DFT results

PbMnO3 [P63/mmc] | HSE | largest on-site spin moment: 2.978 μ_B
TiTaNb5Ru7 [Amm2], +1% uniaxial strain along [100] | PET-MAD-S 1.6 (machine-learned potential) | V/N: 15.7 Å³/atom